r2SCAN+rVV10 run on SrB2O4 [P21/c], (010) surface finished: semilocal ionisation energy = 6.43 eV, semilocal electron affinity = -0.59 eV
r2SCAN0 run on IrSbSi22O48 [C2/m, monoclinic] finished: formation energy = -2.8 eV per atom
r2SCAN run on CsAl2Ti2F15 [R-3c] finished: magnetic moment = 0.0 μB per atom
r2SCAN run on Ge7As5 [C2/m, monoclinic] finished: formation energy = 0.0 eV per atom
r2SCAN run on ordered Hf0.5Zr0.5Os2Si [P4/mmm, tetragonal] finished: formation energy = -0.5 eV per atom
rev-vdW-DF2 run on CaSnF6 [P4_2/m, tetragonal] finished: formation energy = -3.1 eV per atom
r2SCAN run on ScCo2Al [Fm-3m, cubic], (311) slab finished: surface energy = 2.1 J/m²
r2SCAN run on AlTi7N8 [Fm-3m, cubic] finished: density = 5.26 g/cm³, energy above competing phases = 72 meV/atom, cohesive energy = 6.50 eV/atom, states at Fermi level = 0.42 per eV per atom
r2SCAN run on Ca2HfO4 [P4122] finished: shear modulus = 46 GPa, Young's modulus = 123 GPa
r2SCAN+rVV10 run on Sn3Te [P4/mmm, tetragonal], (110) slab finished: surface energy = 0.4 J/m²
DD-RSH-CAM with spin-orbit coupling run on LiGaS2 [I-42d, tetragonal] finished: calculated excess of the least direct gap over the band gap by DD-RSH-CAM = 0.00 eV
r2SCAN run on tetragonal scheelite BiVO4 [I41/a] finished: density = 7.06 g/cm³, energy above competing phases = -61 meV/atom, cohesive energy = 5.17 eV/atom; vs experimental value: BiVO4 (pucherite, Pbcn): density = 6.57 g/cm³ (calculated from X-ray cell)
r2SCAN run on ScZn3As3 [P63mc], (20-21) surface (remark: may be polar) finished: surface energy = 0.6 J/m²
r2SCAN run on Li2CaSn [Fm-3m, cubic] finished: density = 3.46 g/cm³, energy above competing phases = -43 meV/atom, cohesive energy = 2.70 eV/atom, states at Fermi level = 0.02 per eV per atom
HSE06 run on ordered In1.5Ga0.5Se0.5S2.5 [P3m1, trigonal] finished: calculated band gap = 1.2 eV
HSE06 run on NaAgF4 [Cmc2_1, orthorhombic] finished: calculated least direct gap = 3.65 eV, calculated band gap with spin-orbit coupling = 3.58 eV
HSE06 run on KNaSi2O5 [P-1] finished: calculated band gap = 6.2 eV
HSEsol run on Cu16CdZn7Si7PoTe32 [P-42m] finished: magnetic moment = 0.0 μB per atom
r2SCAN+rVV10 run on BeAu2O3(OH)F [Cmcm, orthorhombic] finished: magnetic moment = 0.0 μB per atom
r2SCAN run on V7O8 [I-42m, tetragonal] finished: bulk modulus = 166 GPa
G0W0 with spin-orbit coupling run on Ca2Y4O4TeF6 [I4/mmm, tetragonal] finished: calculated band gap = 2.5 eV
r2SCAN run on Sc3Ni5B2 [P4/mbm, tetragonal] finished: density = 6.08 g/cm³, energy above competing phases = 82 meV/atom, cohesive energy = 5.29 eV/atom, states at Fermi level = 0.66 per eV per atom
r2SCAN run on WGa2 [I4/mmm] finished: magnetic moment = 0.0 μB per atom
r2SCAN run on PaAlC2 [P3m1, trigonal], neutral missing Al atom (V_Al) finished: change of the net moment by a vacancy = 1 μB